First-principles data

* bare (010) surface of β-Ga₂O₃, reaction GaCl3(NH3)* + NH3(g) → GaCl3(NH3)2* at a top Ga atom (originally bonded to 3 O), 1.37 nm² surface cell: r2SCAN+rVV10 (remark: not checked against measurements; a state may be metastable; the surface is metastable, as it has a lower form) energy change on ligand uptake -1.06 eV
* aqueous reaction H3PO4 + Si(OH)3(OSi(OH)2(NHSiH3)) → SiH3(NH2) + Si(OH)2(OSi(OH)3)(OP(O)(OH)2), 1 M in pure H2O, no dissociation, no explicit solvent waters: r2SCAN-D4/SMD//B3LYP-D4 (remark: checked against only a few measurements) ΔrG(25 °C) -43.3 kJ mol⁻¹
* amorphous InGaZnO₄, Zn atom (neighbours O at 1.98, 2.00 and 2.00 Å; H at 1.66 Å; nearest metal Zn at 2.66 Å; 1.66 Å from the defect) at an O vacancy holding two H (charge +2; as one H on metal and a hydroxyl; the missing O was bonded to 1 Ga and 3 Zn; nearest metals Zn at 1.8 Å, Zn at 1.9 Å, Zn at 2.7 Å, Ga at 3.1 Å and In at 3.4 Å): r2SCAN ΔSCF (remark: not checked against measurements; a learned potential made the glass; without the cell's charged background, about 0.2 eV higher per unit of positive charge) ΔBE(Zn 2p) relative to the Zn mean in the defect-free film 0.44 eV
* an O vacancy near the interface of amorphous HfO2 on amorphous InGaZnO4, 2.0 Å into the amorphous InGaZnO4 from interface 2, total charge +1, reaction: H in the O vacancy → the vacancy + H on a nearby anion: r2SCAN + harmonic transition-state theory (remark: one path at one site in one model; the reactants have a lower arrangement; only H's modes are counted; no tunnelling; not checked against measurements) KIE (kH/kD) of the forward reaction at 125 °C 1.9, KIE (kH/kD) of the forward reaction at 400 °C 1.6
* a-SiO₂ with a surface OH coverage of 4.1 per nm², reaction O-H* + HfCp(OMe)3 → O-Hf(C5H5)(OMe)2* + MeOH (HfCp(OMe)3 = (cyclopentadienyl)trimethoxohafnium) at a full inhibitor layer of (dimethylamino)trimethylsilane (bound by SiMe3(NMe2) + H* → SiC3H9* + C2H7N; 2.8 per nm²), 1.45 nm² supercell: HSE06-D3(BJ)//r2SCAN+rVV10 (remark: not checked against measurements; one patch of a glass that a learned potential made; the slab has a lower form) TS energy relative to separated reactants 0.76 eV, barrier height measured from the adsorbed state 1.52 eV, transition-state destabilization by the inhibitor (positive if raised), inhibited minus uninhibited surface at their respective best sites 1.92 eV, energy change of reaction from isolated reactants to adsorbed products 0.65 eV, reaction energy to the fully separated products, referenced to the separated reactants 0.81 eV
* Pb segregated at the Σ7 (321)[-111] symmetric tilt grain boundary in fcc Al, solute on the Al site 1.8 Å away from the interface plane, boundary area of 1.19 nm² per solute atom: DFT-r2SCAN (remark: this method missed its lab check; the solute relaxes over 1 Å off that site) segregation energy relative to a substitutional site in bulk Al (negative = favorable segregation) -0.85 eV
* the gas-phase reaction ZrCp2(OMe)2 → ZrCp2(OMe) + OMe: ωB97M(2)//PBE0-D3(BJ) (remark: not checked against measurements) enthalpy of bond dissociation at 298 K 393.3 kJ mol⁻¹
* the gas-phase ion-pair formation e⁻ + InH2Me → InHMe⁺ + H⁻ + e⁻: B2GP-PLYP-D3(BJ)//ωB97X-D3(BJ) (remark: not checked against measurements) thermochemical threshold Eth(0 K) 8.61 eV
* gas-phase protolysis Ru(EtCp)(dmpd) + CH3OH → Ru(CH3O)(EtCp) + Hdmpd, Hdmpd: 2,4-dimethyl-1,3-pentadiene, dmpd: 2,4-dimethylpentadienyl: r2SCAN-D4//ωB97X-D3(BJ) (remark: the same calculation in ωB97M-V missed its lab check on activation energies; the saddle lies below the separated products) activation enthalpy at 298 K relative to the separated reactants on the singlet surface 51.2 kJ mol⁻¹
* 1L-MoS₂ on polar 1L-CuGaP₂Se₆, 2×2/1×1 stacking, polar layer strained to match, polarization pointing toward MoS₂ on its Cu side: HSE06 on r2SCAN+rVV10 geometries (remark: not checked against measurements) valence band maximum relative to the vacuum above (at K in the supercell's folded zone) -6.138 eV, share of the VBM partial charge density in layer 1 from the bottom 98 %, share of the VBM partial charge density in layer 2 from the bottom 2 %, conduction band minimum relative to the vacuum above (at K in the supercell's folded zone) -4.213 eV, layer 1 contribution to the CBM (layers counted from the bottom) 0.00 %, layer 2 contribution to the CBM (layers counted from the bottom) 100 %
* monoclinic HfO2 (P21/c), Cd on Hf's site, net spin 2 μB at charge +2 and 1 μB at charge +1: DFT-HSE06 (remark: the same atoms are lower as another defect; the carrier changes its orbital on the way; the host also self-traps holes; from an extrapolated curve; such barriers missed their lab check, and real ones can be far lower) classical hole-capture energy barrier from the crossing of the configuration-coordinate curves, initial charge +1 0.16 eV, hole capture barrier from Marcus theory (initial charge state +1) 0.16 eV
* bare Ru(0001), reaction Hf(NMe2)4 → C8H23HfN4* + H* (by C-H scission; Hf(NMe2)4 = tetrakis(dimethylamido)hafnium) at a full inhibitor layer of C6H6 (bound by C6H6 → C6H6*; 2.5 per nm²), less one molecule per cell,, 1.57 nm² cell, gas at 10 Pa: transition-state theory on rev-vdW-DF2//r2SCAN+rVV10 (remark: not checked against measurements; an unconfirmed saddle; assumes that the H is carried off; no path to this product was searched; the inhibitors move aside, over an unknown barrier; with estimated vibrations) log10(r_net / s⁻¹) per site at 150 °C, competing reactions neglected -3.9, log10(r_net / s⁻¹) per site at 250 °C, competing reactions neglected -4.4, log10(r_net / s⁻¹) per site at 350 °C, competing reactions neglected -4.8